Task: estimate the r2SCAN+rVV10 result for Si2CO2 [P21, no. 4].
Answer: average volume per atom 11.6 A^3/atom